Simulation summary

| compound | space group | theory | result |
|---|---|---|---|
| V2MnMgO6 | C2/c | r2SCAN+U | n(Mn 3d) per atom summed over filled states 5.1; manganese 3d band centre (filled states only, valence band top at zero) -3.48 eV; n(V 3d) per atom summed over filled states 3.0; vanadium 3d band centre (filled states only, valence band top at zero) -4.12 eV; n(O 2p) per atom summed over filled states 5.0; oxygen 2p band centre (filled states only, valence band top at zero) -4.75 eV |
| UGaCl5 | C2/c | r2SCAN+U | energy above the convex hull 160 meV per atom; crystallographic density Dx 3.41 g/cm^3 |
| Cd2MgTl3F9 | P-3m1 | DFT-r2SCAN | electron effective mass m* 0.57 mₑ |
| Mn12Ho | I-4m2 | DFT-r2SCAN | ΔHf 0.0 eV/atom |